With r²SCAN, we obtain for cupric molybdate (CuMoO4) (P-1, #2) (at 600 kelvin) a median free path (heat carriers) of 9.1 nm, a median speed (heat carriers) of 2.9 km/s and a median lifetime (heat carriers) of 3.0 ps.
Calculations on GaMn (R-3m, #166) (at 600 kelvin) with r²SCAN yield a median free path (heat carriers) of 11 nm, a median speed (heat carriers) of 2.5 km/s and a median lifetime (heat carriers) of 3.2 ps.
With r²SCAN, we obtain for Ca6GeO8 (Fm-3m, #225) (at 300 kelvin) a median free path (heat carriers) of 50 nm, a median speed (heat carriers) of 4.3 km/s and a median lifetime (heat carriers) of 11 ps.
With r²SCAN, we obtain for Bi2Ni4Ti3Sb2 (I-42m, #121) (at 300 kelvin) a median free path (heat carriers) of 110 nm, a median speed (heat carriers) of 2.5 km/s and a median lifetime (heat carriers) of 45 ps.